Calculated properties

When Pd7Ga [Fm-3m, no. 225] is calculated with HSE, the calculated band gap is 0.00 eV. When Ge2Bi2S5 [P-3m1, no. 164] is calculated with r2SCAN+rVV10, the lowest optical phonon at the zone centre (negative if imaginary) is -95.54 cm⁻¹. We ran GGA-PBEsol on Ag2NiSn [P4/mmm, no. 123] (lattice fixed to that of Cu2NiSn) and found that its mean distance to the nearest neighbour is 2.615 Å and its mean distance from the Ag site to its 12 nearest neighbours is 2.658 Å. We ran PET-OMat-S+D3(BJ) (machine-learned potential) on KSnSb [R3m, no. 160] and found that its shear modulus (Hill average) is 14.97 GPa, its Young's modulus (Hill average) is 36.93 GPa, its elastic constant C11 is 47.85 GPa, its elastic constant C12 is 15.90 GPa, its elastic constant C13 is 10.91 GPa and its elastic constant C33 is 38.58 GPa. When NaFeO3 [R-3, no. 148] is calculated with HSE (remark: without LO-TO splitting), the highest zone-center phonon frequency is 672 cm-1. When delta-HfN ((111)-plane biaxial strain: -1%) is calculated with DFT-LDA, the density of states within about 0.2 eV of the Fermi level is 0.288 states/eV per atom, the mean Fermi velocity is 11.24 10⁵ m/s, the energy relative to the unstrained cell is 3.857 meV/atom and the mean in-plane stress, positive in tension is -5.168 GPa. When RhCu [P4/nmm] is calculated with DFT-LDA, the formation energy is 0.05 eV/atom. When RbTl2NbSe4 [I-42m] (at 1 GPa) is calculated with GGA-PBEsol, the lowest optical phonon at the zone centre (negative if imaginary) is 23.00 cm⁻¹. When Cu2SnSiO6 [Pmm2, no. 25] is calculated with HSE (remark: not the ground state; without LO-TO splitting), the highest zone-center phonon frequency is 1007 cm-1. We ran DFT-LDA on Sb4Al4NAs7 [R3m, no. 160] (remark: doubtful: it includes the strain energy of another functional's geometry) and found that its formation energy is -0.01 eV/atom. When Ta2GaC MAX phase [P63/mmc] (-2.4% biaxial strain in the (0001) plane) is calculated with HSE, the lowest optical phonon at the zone centre (negative if imaginary) is 63.33 cm⁻¹. We ran HISS on BeSiAs2 [Pna21, no. 33] (remark: without LO-TO splitting) and found that its highest zone-center phonon frequency is 554 cm-1.